crystal & space group & case & functional & remark & result \\
\hline
Cd4Zn3S6Se & R3m, no. 160 & - & r2SCAN0 & - & volume 23 Å³ per atom \\
Ag2SnGeCl6 & R3 & - & WC & - & mean electron mass 0.99 electron masses \\
Hf5Si & R32, no. 155 & at the lattice parameters of Ti5Si & HSE06 & without LO-TO splitting & top optical phonon 445 cm⁻¹ \\
Fe2Pd4CuPt & Cmmm, no. 65 & - & PBEsol & without LO-TO splitting & top optical phonon 249 cm⁻¹ \\
ZrPtS3Te & P3m1, no. 156 & - & r2SCAN+rVV10 & without LO-TO splitting & top optical phonon 338 cm⁻¹ \\
Ba2H3I & P-3m1, no. 164 & - & HISS & - & calculated band gap 3.5 eV \\
Ba3Sb2O8 & R-3m, no. 166 & +1.2% biaxial strain parallel to (0001) & HSE06 & - & calculated smallest direct gap 4.675 eV; energy relative to the unstrained cell 1.534 meV/atom; mean in-plane stress, positive in tension 1.143 GPa \\
Cr4N & Cmmm, no. 65 & - & r2SCAN & - & volume 10 Å³ per atom \\